First-principles data

When Cd1 O1 (Fm-3m) is measured, the mean surface energy is 0.5 J/m² (rough surface enthalpy from heat of dissolution of powder, heat of solution calorimetry). vdW-DF2 predicts that the hexagonal Cd1 O1 (0001) surface (No. 176) (3.7-Å-thick slab) (remark: doubtful: it includes the strain energy of another functional's geometry) has a surface energy of 0.64 J/m2. PBEsol gives the cubic Au1 Bi1 (1 1 0) surface (No. 225) (10.3-Å-thick slab) a surface energy of 0.69 J/m2. PBEsol predicts that the α-rhombohedral B (10-11) surface (4.0-Å-thick slab) has a surface energy of 2.47 J/m2. MACE-MPA-0 (machine-learned potential) predicts that the monoclinic B2 Ba2 Co1 O6 (1 0 0) surface (No. 12) (4.2-Å-thick slab) (remark: not the ground state) has a surface energy of 0.69 J/m2. r²SCAN gives the hexagonal Bi1 C2 Sc4 Zn1 (11-20) surface (No. 187) (5.0-Å-thick slab) a surface energy of 1.45 J/m2. SevenNet-l3i5 (machine-learned potential) gives the tetragonal Co2 Fe3 Ni3 (1 1 0) surface (No. 99) (8.6-Å-thick slab) a surface energy of 2.14 J/m2. PET-OMat-S (machine-learned potential) predicts that the trigonal Al2 La3 Mg1 (10-10) surface (No. 164) (9.3-Å-thick slab) has a surface energy of 0.81 J/m2. WC predicts that the tetragonal Ag5 Hf1 Mg4 (1 0 1) surface (No. 123) (12.5-Å-thick slab) (remark: doubtful: it includes the strain energy of another functional's geometry) has a surface energy of 1.46 J/m2. r²SCAN predicts that the monoclinic Bi1 O4 Ta1 (0 1 0) surface (No. 8) (3.9-Å-thick slab) has a surface energy of 0.60 J/m2. r²SCAN gives the (100) surface of InAl4As3Sb2 (C2) (4.7 Å film) a surface energy of 1.19 J/m2. PBEsol predicts that the (110) surface of KNa2Sb (Fm-3m) (8.2 Å film) has a surface energy of 0.41 J/m2. MACE-MPA-0 (machine-learned potential) gives the half-Heusler GdPdBi (1 1 0) surface (4.7-Å-thick slab) a surface energy of 0.93 J/m2. HSE06 gives the monoclinic Bi1 Ga1 O3 (0 0 1) surface (No. 14) (15.1-Å-thick slab) a surface energy of 0.40 J/m2. r²SCAN gives the tetragonal Cs1 H4 K1 Pd1 (1 0 0) surface (No. 119) (9.1-Å-thick slab) a surface energy of 0.16 J/m2. HSE06 gives the trigonal As2 Co1 O6 (10-11) surface (No. 162) (6.1-Å-thick slab) (remark: not the ground state) a surface energy of 0.95 J/m2. r²SCAN gives the rhombohedral Mo3 V2 (10-11) surface (No. 166) (10.8-Å-thick slab) a surface energy of 3.34 J/m2. HISS gives the orthorhombic Ga1 Rh5 Y6 (0 0 1) surface (No. 71) (7.2-Å-thick slab) (remark: doubtful: it includes the strain energy of another functional's geometry) a surface energy of 1.34 J/m2. r²SCAN+rVV10 gives the (100) surface of RuNi4Al5 (C2/m) (17.8 Å film) (remark: doubtful: it includes the strain energy of another functional's geometry) a surface energy of 2.33 J/m2. PBEsol gives the monoclinic Ge2 Nb2 Ni1 (1 0 0) surface (No. 12) (12.8-Å-thick slab) a surface energy of 2.02 J/m2. PBEsol predicts that the monoclinic S5 Se1 Sr6 (0 1 0) surface (No. 12) (6.4-Å-thick slab) has a surface energy of 0.98 J/m2. r²SCAN predicts that the (010) surface of Cs2AgNbS4 (Fddd) (14.1 Å film) has a surface energy of 0.22 J/m2. SevenNet-l3i5 (machine-learned potential) predicts that the monoclinic Al1 Cu5 Ni2 Pt2 (1 0 0) surface (No. 5) (4.2-Å-thick slab) has a surface energy of 1.49 J/m2. PBEsol gives the (110) surface of MgZr4Zn (P4/mmm) (8.9 Å film) a surface energy of 1.66 J/m2. HISS gives the tetragonal Rh2 Ru1 (0 0 1) surface (No. 139) (17.0-Å-thick slab) (remark: doubtful: it includes the strain energy of another functional's geometry) a surface energy of 2.65 J/m2. LDA predicts that the monoclinic Ag6 Pd2 Pt1 (1 0 0) surface (No. 12) (16.9-Å-thick slab) (remark: doubtful: it includes the strain energy of another functional's geometry) has a surface energy of 1.73 J/m2. r²SCAN predicts that the (10-10) surface of Sr5Mg (P-62m) (18.2 Å film) has a surface energy of 0.41 J/m2. MACE-MPA-0 (machine-learned potential) gives the (100) surface of ZrS2 (P21/m) (19.2 Å film) a surface energy of 0.09 J/m2. TM gives the (100) surface of Ti3Pt3Ge2Si (Imm2) (6.2 Å film) (remark: doubtful: it includes the strain energy of another functional's geometry) a surface energy of 2.33 J/m2. PBEsol gives the orthorhombic Hf1 Sb1 Te1 (1 0 0) surface (No. 71) (3.8-Å-thick slab) a surface energy of 0.96 J/m2. PBEsol gives the (100) surface of Mn2Pd6Ag (C2/m) (12.3 Å film) (remark: not the ground state) a surface energy of 1.92 J/m2. HSEsol predicts that the (100) surface of In2Sn5 (Immm) (6.7 Å film) (remark: doubtful: it includes the strain energy of another functional's geometry) has a surface energy of 0.34 J/m2. r²SCAN predicts that the orthorhombic Au1 Mg1 Sr1 (0 1 0) surface (No. 62) (6.7-Å-thick slab) has a surface energy of 0.74 J/m2.